AlAu in No. 11, 0.2 at.% excess Al, cell with β = 92° by RPBE + dilute-defect thermodynamics (remark: the same calculation in r2SCAN missed its lab check on diffusion in compounds; a lower path may exist) → effective activation energy at 300 °C of diffusion by the Au vacancy, formation plus migration (across (001)) 1.38 eV, effective activation energy at 300 °C of diffusion by the Al antisite-vacancy pair, formation plus migration (across (001)) 1.25 eV, effective activation energy at 300 °C of diffusion by the Au antisite-vacancy pair, formation plus migration (across (001)) 3.59 eV, effective activation energy at 300 °C of diffusion by the divacancy, formation plus migration (across (001)) 1.89 eV, effective activation energy at 300 °C of diffusion by the Al interstitial, formation plus migration (across (001)) 1.97 eV